Calculated properties

- cubic TiFe3C [Pm-3m], Ti(Fe)^{0} defect, supercell size: 35 atoms, reference: pure elements: DFT (r2SCAN) formation energy 0.36 eV
- orthorhombic MgYPd [Pnma]: BEEF-vdW density of states within about 0.4 eV of the Fermi level 0.650 states/eV per atom
- BaCa2Ni3Sn3Ge6 [Fmm2]: SevenNet-l3i5 (machine-learned potential) shear modulus (Hill average) 17.05 GPa, Young's modulus (Hill average) 47.18 GPa, highest zone-centre vibration of the computed cell 243.7 cm⁻¹, energy of mixing from BaNiSnGe2 and CaNiSnGe2 in the I4mm structure 1.394 meV/atom, Poisson's ratio (Hill average) 0.384, longitudinal speed of sound in a polycrystal 3.818 km/s
- akimotoite (MgSiO3) [R-3], Fe substituting for Si, 1 in 14: BEEF-vdW (remark: doubtful: it includes the strain energy of another functional's geometry) substitution energy 4.64 eV
- Pd2Ge [P31m], Sn substituting for Pd (11-fold site), 1 in 18: DFT-PBEsol substitution energy 1.32 eV
- Au4Cu [I4/mmm], (001) surface, 9.7 Å film: r2SCAN+D4 work function 5.14 eV
- triclinic Ta10IrPd [P-1]: DFT (r2SCAN) mean distance from Ir to its 14 nearest neighbours 3.004 Å
- rhombohedral Y8Si3PTe4 [R-3m], Gd(Y) defect (next to 3 Si and 3 Te), 1-in-16 replacement: DFT (r2SCAN) substitution energy 0.16 eV
- orthorhombic Pd8Ga2Ge [Immm], Ga(Pd)^{0} defect (next to 2 Ga, 2 Ge and 8 Pd), supercell size: 33 atoms, reference: pure elements: DFT-PBEsol formation energy -0.63 eV
- RbErO2 [R-3m], (11-20) surface, 3.4 Å film: r2SCAN+SOC ionization potential 3.95 eV
- monoclinic Ga8TeSe3S4 [Cm], As(Se) defect (site 3 of 3), 16.7% As substitution: HSE06+D3(BJ) theoretical widest gap near the Fermi level 1.354 eV, theoretical gap between filled and empty levels 0.000 eV
- Lu2MoO6 [I-42m], (101) surface, 7.7 Å film: hybrid DFT (HSE06) theoretical band gap 4.96 eV